DFT results

Formula; Space group; System; Functional; Remark; E_surf [J m⁻²]
Ag₃MnNO₃F₆ (0 0 1) surface; P1; -; r²SCAN; -; 0.18
ReTaBaNaO₆ (0 0 1) surface; P4/nmm; -; r²SCAN; -; 1.32
Al₂GaMnTi₄ (2 0 1) surface; P4/mmm; -; r²SCAN; -; 1.69
SmScS2; R-3m; (10-14) surface; r²SCAN; -; 0.62
Cu₂AgSbS₄ (1 0 1) surface; I4̄2m; -; r²SCAN; -; 0.35
IrBi₆O₁₂ (112̄0) surface; R3̄; -; r²SCAN; -; 0.30
BiAuCa (101̄3) surface; P6₃/mmc; -; r²SCAN+rVV10; perhaps lowered by a distortion; 0.61
Sn₇GaV₁₄Nb₁₀H₂ (1 0 0) surface; Cmmm; -; GGA-PBEsol; -; 2.21